## amorphous InGaZnO₄ with a low mass density of 4.75 g cm⁻³, In atom (bonded to 5 O; 3.57 Å from the defect) at an O vacancy (charge 0; the missing O was bonded to 2 In and 1 Ga; nearest metals Ga at 1.6 Å, In at 1.8 Å, In at 2.4 Å, Ga at 3.4 Å and In at 3.6 Å)
r2SCAN results
remark: not checked against measurements; a learned potential made the glass; with the core hole its sign may differ
ΔE_B(In 1s, initial state) with respect to the pristine-film In average: -0.09 eV
initial-state In 1s core-level binding energy shift relative to the same atom in the defect-free structure: 0.10 eV

## amorphous indium gallium oxide with an atomic In:Ga ratio of 1:5, In atom (bonded to 6 O; to 5 O without the defect; 4.00 Å from the defect) at an O vacancy holding one H (charge +1; as H on metal; the missing O was bonded to 3 Ga; nearest metals Ga at 2.0 Å, Ga at 2.2 Å, Ga at 2.7 Å, Ga at 3.0 Å and Ga at 3.3 Å)
r2SCAN results
remark: not checked against measurements; a learned potential made the glass; includes a lasting rearrangement of the glass; without the cell's charged background, about 0.2 eV higher per unit of positive charge; with the core hole its sign may differ
ΔE_B(In 1s, initial state) with respect to the pristine-film In average: 0.29 eV
initial-state In 1s core-level binding energy shift relative to the same atom in the defect-free structure: 0.06 eV

## non-crystalline In–Ga–Zn oxide with [In]:[Ga]:[Zn] = 2:3:1, In atom (bonded to 5 O; to 6 O without the defect; 2.83 Å from the defect) at an O vacancy holding one H (charge -1; as H on metal; the missing O was bonded to 2 In, 1 Ga and 1 Zn; nearest metals In at 1.5 Å, In at 1.8 Å, In at 2.6 Å, In at 2.8 Å and Ga at 3.4 Å)
r2SCAN results
remark: not checked against measurements; a learned potential made the glass; metals trap two of the electrons, and in HSE06 such forms are almost never as stable as charge +1; without the cell's charged background, about 0.2 eV higher per unit of positive charge; with the core hole its sign may differ
ΔE_B(In 1s, initial state) with respect to the pristine-film In average: 0.12 eV
initial-state In 1s core-level binding energy shift relative to the same atom in the defect-free structure: 0.23 eV

## non-crystalline In–Ga–Zn oxide with [In]:[Ga]:[Zn] = 5:1:6, In atom (bonded to 4 O; 3.94 Å from the defect) at an O vacancy holding two H (charge +2; as one H on metal and a hydroxyl; the missing O was bonded to 2 In and 1 Ga; nearest metals Ga at 1.7 Å, In at 2.1 Å, Zn at 3.2 Å, In at 3.3 Å and Zn at 3.4 Å)
r2SCAN results
remark: not checked against measurements; a learned potential made the glass; without the cell's charged background, about 0.2 eV higher per unit of positive charge; with the core hole its sign may differ
ΔE_B(In 1s, initial state) with respect to the pristine-film In average: 0.40 eV
initial-state In 1s core-level binding energy shift relative to the same atom in the defect-free structure: -0.17 eV

## amorphous In-Ga-Zn oxide (In:Ga:Zn = 1:1:2), In atom (bonded to 5 O and 1 H; to 5 O without the defect; 1.85 Å from the defect) at an O vacancy holding two H (charge 0; as two H on metals; the missing O was bonded to 2 In and 2 Zn; nearest metals Zn at 2.1 Å, Zn at 2.2 Å, In at 2.2 Å, In at 2.5 Å and Zn at 3.5 Å)
r2SCAN results
remark: not checked against measurements; a learned potential made the glass; with the core hole its sign may differ
ΔE_B(In 1s, initial state) with respect to the pristine-film In average: 0.09 eV
initial-state In 1s core-level binding energy shift relative to the same atom in the defect-free structure: -0.05 eV

## non-crystalline In–Ga–Zn oxide with [In]:[Ga]:[Zn] = 3:1:1, In atom (bonded to 4 O and 1 H; to 5 O without the defect; 2.14 Å from the defect) at interstitial H (charge -1; as H on metal; nearest metals In at 1.7 Å, In at 2.1 Å, In at 3.1 Å, In at 3.5 Å and Ga at 4.0 Å)
r2SCAN results
remark: not checked against measurements; a learned potential made the glass; usually not the lowest form at this charge; includes a lasting rearrangement of the glass; without the cell's charged background, about 0.2 eV higher per unit of positive charge; with the core hole its sign may differ
ΔE_B(In 1s, initial state) with respect to the pristine-film In average: 0.39 eV
initial-state In 1s core-level binding energy shift relative to the same atom in the defect-free structure: 0.33 eV

## non-crystalline In–Ga–Zn oxide with [In]:[Ga]:[Zn] = 4:2:3, In atom (bonded to 5 O; 2.10 Å from the defect) at an O vacancy (charge +2; the missing O was bonded to 2 In, 1 Ga and 1 Zn; nearest metals Ga at 2.0 Å, In at 2.1 Å, In at 2.5 Å, Zn at 2.6 Å and Zn at 3.2 Å)
r2SCAN results
remark: not checked against measurements; a learned potential made the glass; without the cell's charged background, about 0.2 eV higher per unit of positive charge; with the core hole its sign may differ
ΔE_B(In 1s, initial state) with respect to the pristine-film In average: -0.04 eV
initial-state In 1s core-level binding energy shift relative to the same atom in the defect-free structure: 0.11 eV

## amorphous In-Zn oxide (In:Zn = 5:1), In atom (bonded to 4 O; 3.01 Å from the defect) at an O vacancy holding one H (charge +1; as H on metal; the missing O was bonded to 3 In and 1 Zn; nearest metals In at 2.0 Å, Zn at 2.5 Å, In at 2.6 Å, In at 2.8 Å and In at 3.0 Å)
r2SCAN results
remark: not checked against measurements; a learned potential made the glass; without the cell's charged background, about 0.2 eV higher per unit of positive charge; with the core hole its sign may differ
ΔE_B(In 1s, initial state) with respect to the pristine-film In average: 0.41 eV
initial-state In 1s core-level binding energy shift relative to the same atom in the defect-free structure: 0.26 eV

## In₂O₃ with an amorphous structure, In atom (bonded to 4 O; to 5 O without the defect; 2.37 Å from the defect) at an O vacancy holding one H (charge +1; as H on metal; the missing O was bonded to 4 In; nearest metals In at 2.0 Å, In at 2.1 Å, In at 2.4 Å, In at 2.4 Å and In at 3.7 Å)
r2SCAN results
remark: not checked against measurements; a learned potential made the glass; without the cell's charged background, about 0.2 eV higher per unit of positive charge; with the core hole its sign may differ
ΔE_B(In 1s, initial state) with respect to the pristine-film In average: 0.10 eV
initial-state In 1s core-level binding energy shift relative to the same atom in the defect-free structure: 0.33 eV

## amorphous In-Ga oxide (In:Ga = 3:1), In atom (bonded to 6 O; to 5 O without the defect; 2.82 Å from the defect) at interstitial H (charge -1; as a hydroxyl; nearest metals In at 2.6 Å, In at 2.8 Å, In at 2.8 Å, In at 2.9 Å and Ga at 3.0 Å)
r2SCAN results
remark: not checked against measurements; a learned potential made the glass; the structure isn't a minimum in HSE06; it may ionize in a larger cell; metals trap two of the electrons, and in HSE06 such forms are almost never as stable as charge +1; includes a lasting rearrangement of the glass; without the cell's charged background, about 0.2 eV higher per unit of positive charge; with the core hole its sign may differ
ΔE_B(In 1s, initial state) with respect to the pristine-film In average: -0.43 eV
initial-state In 1s core-level binding energy shift relative to the same atom in the defect-free structure: -0.53 eV

## non-crystalline In–Ga–Zn oxide with [In]:[Ga]:[Zn] = 3:1:2, In atom (bonded to 6 O; to 5 O without the defect; 3.97 Å from the defect) at an O vacancy (charge +2; the missing O was bonded to 1 In, 2 Ga and 1 Zn; nearest metals Zn at 2.0 Å, In at 2.1 Å, Ga at 2.2 Å, Ga at 2.3 Å and In at 3.7 Å)
r2SCAN results
remark: not checked against measurements; a learned potential made the glass; includes a lasting rearrangement of the glass; without the cell's charged background, about 0.2 eV higher per unit of positive charge; with the core hole its sign may differ
ΔE_B(In 1s, initial state) with respect to the pristine-film In average: -0.13 eV
initial-state In 1s core-level binding energy shift relative to the same atom in the defect-free structure: 0.20 eV

## amorphous In-Ga-Zn oxide (In:Ga:Zn = 1:2:1), In atom (bonded to 6 O; 3.68 Å from the defect) at interstitial H (charge -1; as H on metal; nearest metals Zn at 1.7 Å, Ga at 1.9 Å, Ga at 2.5 Å, Ga at 2.8 Å and Zn at 3.1 Å)
r2SCAN results
remark: not checked against measurements; a learned potential made the glass; usually not the lowest form at this charge; includes a lasting rearrangement of the glass; without the cell's charged background, about 0.2 eV higher per unit of positive charge; with the core hole its sign may differ
ΔE_B(In 1s, initial state) with respect to the pristine-film In average: -0.06 eV
initial-state In 1s core-level binding energy shift relative to the same atom in the defect-free structure: -0.30 eV